{"formula": "amorphous oxide of Ga and Zn in the atomic ratio 2:1", "case": "Ga atom (bonded to 4 O; 3.99 Å from the defect) at interstitial H (charge -1; as a hydroxyl; nearest metals Ga at 2.4 Å, Zn at 2.4 Å, Zn at 2.5 Å, Ga at 3.0 Å and Ga at 3.4 Å)", "xc": "HSE06 on r²SCAN geometries", "remark": "such values missed their lab check; a learned potential made the glass; metals trap two of the electrons; includes a lasting rearrangement of the glass; the sign means little, as η is near 1", "⁷¹Ga NMR quadrupolar coupling parameter C_Q [MHz]": -8.8}
{"formula": "amorphous oxide of In and Ga in the atomic ratio 1:2", "case": "Ga atom (bonded to 5 O; 3.33 Å from the defect) (the higher in coupling of 2 such) at interstitial H (charge +1; as a hydroxyl; nearest metals Ga at 2.3 Å, Ga at 2.5 Å, Ga at 2.6 Å, In at 2.8 Å and In at 2.9 Å)", "xc": "LAK on r²SCAN geometries", "remark": "such values missed their lab check; a learned potential made the glass", "⁷¹Ga NMR quadrupolar coupling parameter C_Q [MHz]": -9.3}
{"formula": "a-In–Ga–Zn–O with cation ratio In:Ga:Zn = 1:4:1", "case": "Ga atom (neighbours O at 1.81, 1.85 and 1.87 Å; H at 1.63 Å; nearest metal Ga at 3.00 Å; 1.63 Å from the defect) at an O vacancy holding two H (charge +2; as one H on metal and a hydroxyl; the missing O was bonded to 3 Ga and 1 Zn; nearest metals Ga at 1.8 Å, Ga at 2.0 Å, Ga at 2.4 Å, Zn at 2.7 Å and Ga at 3.5 Å)", "xc": "LAK on r²SCAN geometries", "remark": "such values missed their lab check; a learned potential made the glass", "⁷¹Ga NMR quadrupolar coupling parameter C_Q [MHz]": -18.5, "EFG asymmetry parameter η": 0.47}
{"formula": "amorphous Ga2O3", "case": "Ga atom (bonded to 5 O at 1.85 to 2.10 Å) (the lower in coupling of 2 such), pristine, quenched model 7", "xc": "r2SCAN", "remark": "such values missed their lab check; a learned potential made the glass", "⁷¹Ga NMR quadrupolar coupling parameter C_Q [MHz]": -16.1, "EFG asymmetry parameter η": 0.49}
{"formula": "amorphous oxide of Ga and Zn in the atomic ratio 5:1", "case": "Ga atom (bonded to 4 O; 3.46 Å from the defect) at an O vacancy (charge +2; the missing O was bonded to 2 Ga and 1 Zn; nearest metals Ga at 2.1 Å, Ga at 2.5 Å, Zn at 2.6 Å, Ga at 2.9 Å and Ga at 3.3 Å)", "xc": "HSE06 on r²SCAN geometries", "remark": "such values missed their lab check; a learned potential made the glass; includes a lasting rearrangement of the glass", "⁷¹Ga NMR quadrupolar coupling parameter C_Q [MHz]": -8.0}
{"formula": "amorphous oxide of In and Ga in the atomic ratio 1:5", "case": "Ga atom (bonded to 4 O; 2.22 Å from the defect) at interstitial H (charge -1; as a hydroxyl; nearest metals Ga at 2.2 Å, In at 2.6 Å, Ga at 2.8 Å, Ga at 2.8 Å and Ga at 3.1 Å)", "xc": "r2SCAN", "remark": "such values missed their lab check; a learned potential made the glass; metals trap two of the electrons, and in HSE06 such forms are almost never as stable as charge +1; includes a lasting rearrangement of the glass", "⁷¹Ga NMR quadrupolar coupling parameter C_Q [MHz]": -14.3, "EFG asymmetry parameter η": 0.57}
{"formula": "a-In–Ga–Zn–O with cation ratio In:Ga:Zn = 2:3:1", "case": "Ga atom (bonded to 5 O; 3.06 Å from the defect) at an O vacancy holding two H (charge 0; as two H on metals; the missing O was bonded to 1 In and 2 Ga; nearest metals In at 1.9 Å, Ga at 2.0 Å, Ga at 2.5 Å, Ga at 3.2 Å and Ga at 3.6 Å)", "xc": "LAK on r²SCAN geometries", "remark": "such values missed their lab check; a learned potential made the glass; includes a lasting rearrangement of the glass", "⁷¹Ga NMR quadrupolar coupling parameter C_Q [MHz]": 11.1}
{"formula": "a-In–Ga–Zn–O with cation ratio In:Ga:Zn = 3:2:1", "case": "Ga atom (bonded to 5 O; 3.13 Å from the defect) at interstitial H (charge -1; as H on metal; nearest metals In at 1.8 Å, In at 1.9 Å, Ga at 2.9 Å, Ga at 3.0 Å and Ga at 3.1 Å)", "xc": "LAK on r²SCAN geometries", "remark": "such values missed their lab check; a learned potential made the glass; usually not the lowest form at this charge; includes a lasting rearrangement of the glass", "⁷¹Ga NMR quadrupolar coupling parameter C_Q [MHz]": -8.7}